{"formula": "(2×1)-reconstructed bare diamond(100) surface with unbuckled dimers", "case": "surface C atom (bonded to 3 C, and to Cl of the adsorbate; 0.1 Å above the adsorbate-free surface's top heavy atom) beside intact adsorbed HfCl4, surface coverage 0.99 nm⁻²", "xc": "r²SCAN+rVV10", "remark": "a lower magnetic state wasn't used", "minimum C–C bond length [Å]": 1.52, "longest C-C bond distance [Å]": 1.60, "substrate–adsorbate bond distance d(C–Cl) [Å]": 1.84}
{"formula": "(101)-oriented α-cristobalite SiO2 with a single-silanol surface concentration of 4.9 × 10¹⁴ cm⁻²", "case": "C atom (bonded to 3 C and Sc; one of 2 alike) of intact adsorbed Sc(MeCp)3, surface coverage 0.61 nm⁻²", "xc": "r²SCAN+rVV10", "remark": "partly dissociated, with a bond stretched by over 18%", "minimum C–C bond length [Å]": 1.41, "longest C-C bond distance [Å]": 1.50, "C–Sc bond length [Å]": 2.52, "vertical offset Δz from the highest non-H atom of the pre-adsorption surface [Å]": 3.5}
{"formula": "unterminated 4H-SiC(11-20) surface", "case": "C atom (bonded to 2 C and N, and to C of the surface) of intact adsorbed aniline, surface coverage 0.93 nm⁻²", "xc": "r²SCAN+rVV10", "minimum C–C bond length [Å]": 1.51, "longest C-C bond distance [Å]": 1.59, "C–N bond length [Å]": 1.55, "d(C–C) to the surface [Å]": 1.58, "vertical offset Δz from the highest non-H atom of the pre-adsorption surface [Å]": 1.2}
{"formula": "bare Al(111)", "case": "C atom (in C11H10Co2O5; bonded to 2 C and 2 Co) of the adsorbed product of the step CCTBA → CO* + C11H10Co2O5* (CCTBA dissociates at its Co-C bond), coverage 0.91 per nm²", "xc": "r²SCAN+rVV10", "remark": "the product may have lower forms", "minimum C–C bond length [Å]": 1.33, "longest C-C bond distance [Å]": 1.51, "shortest C–Co bond length [Å]": 1.98, "longest C-Co bond distance [Å]": 2.04, "vertical offset Δz from the highest non-H atom of the pre-adsorption surface [Å]": 4.0}